DFT results

With r²SCAN, we obtain for a Zn atom (bonded to 3 O and 1 H; to 4 O without the defect; 1.71 Å from the defect) at interstitial H (charge -1; as H on metal; nearest metals Zn at 1.6 Å, Zn at 1.7 Å, Zn at 2.5 Å, Zn at 2.9 Å and Zn at 3.1 Å) in a-InGaZnO4 (low density, 5.53 g/cc) (remark: not checked against measurements; a learned potential made the glass; usually not the lowest form at this charge; includes a lasting rearrangement of the glass; without the cell's charged background, about 0.2 eV higher per unit of positive charge; with the core hole its sign may differ) an initial-state Zn 1s core-level binding energy shift relative to the Zn average in the defect-free film of -0.02 eV and a Zn 1s BE shift (initial state only, same atom, defective minus pristine) of 0.03 eV.